YTlGeBr₆, (11-20) film, about 14 Å thick, orientation given in the ordered crystal's axes, with chlorine in place of the outermost bromine by DFT (r2SCAN) => E_vac − E_CBM 2.94 eV
Tl₂ZnSiTe₄(100) surface (I-42m), slab thickness = 16.7 Å by DFT-PBEsol => E_vac − E_CBM 4.65 eV
ZrS₂IBr (P-1), sheet, 1-layer by rev-vdW-DF2 => E_vac − E_CBM 4.75 eV
Zr₂N₂O(110) surface (C2/m), slab thickness = 11.7 Å by DFT (LDA) => E_vac − E_CBM 3.61 eV
In5AsSb4 (Imm2), (100) surface, 9.1 Å film by r²SCAN+rVV10 => E_vac − E_CBM 3.81 eV
trigonal Li₂ZrF₆(11-20) surface, slab thickness = 10.0 Å by r²SCAN+rVV10 (remark: doubtful: the cell isn't fully relaxed) => E_vac − E_CBM 2.29 eV
HfZr₂TiO₈(010) surface (Imm2), slab thickness = 10.1 Å by DFT-PBEsol (remark: doubtful: a label or description may not fit the structure that was computed) => E_vac − E_CBM 4.96 eV
MgCd₂SSe₂(010) surface (Cmc2₁), slab thickness = 7.3 Å by HISS => E_vac − E_CBM 3.69 eV